DFT results

formula, symmetry, theory, net spin moment [μB/atom]
Ti3Zn2N, P4132, r2SCAN, 0.38
BaAg2F4, "Pnma, orthorhombic", r2SCAN, 0.00